Simulation summary

Q: What does r²SCAN give for CaPd3Bi3 [No. 12]?
A: The average Bader volume of Ca is 14.6 Å3, the average Bader volume of Pd is 21.2 Å3 and the average Bader volume of Bi is 28.7 Å3.

Task: estimate the r²SCAN result for Fr2HgF6 [No. 225].
Answer: average Bader volume of Fr 39.7 Å3, average Bader volume of Hg 13.6 Å3 and average Bader volume of F 17.0 Å3

Task: estimate the r²SCAN+rVV10 result for K5AuO2At2 [No. 55].
Answer: average Bader volume of K 20.7 Å3, average Bader volume of Au 30.9 Å3, average Bader volume of O 18.2 Å3 and average Bader volume of At 54.4 Å3

Task: estimate the r²SCAN result for KBaAmWO6 [No. 216].
Answer: average Bader volume of K 17.9 Å3, average Bader volume of Ba 23.4 Å3, average Bader volume of Am 16.9 Å3, average Bader volume of W 8.6 Å3 and average Bader volume of O 14.2 Å3